Task: estimate the r2SCAN result for the neutral Vac_Se defect (next to 4 Zn) in MgSe₃Zn₂ [I-4m2, tetragonal] (30-atom supercell).
Answer: avg. 1NN radial relaxation around the defect (+ outward, − inward) -0.120 Å and largest displacement magnitude among host-lattice atoms 0.773 Å

Q: What does r2SCAN give for the neutral Ni_Si defect in Hf₂NiSi₂ [P4/mbm, tetragonal] (30-atom supercell)?
A: The avg. 1NN radial relaxation around the defect (+ outward, − inward) is -0.014 Å and the largest displacement magnitude among host-lattice atoms is 0.095 Å.

Q: What does r2SCAN give for a neutral Yb vacancy in YbCu4In [F-43m] (24-atom cell)?
A: The avg. 1NN radial relaxation around the defect (+ outward, − inward) is -0.065 Å and the largest displacement magnitude among host-lattice atoms is 0.290 Å.

Task: estimate the r2SCAN result for the neutral Vac_S defect in PbSSe₂Sn₂ [I4/mmm, tetragonal] (30-atom supercell).
Answer: avg. 1NN radial relaxation around the defect (+ outward, − inward) -0.059 Å and largest displacement magnitude among host-lattice atoms 0.068 Å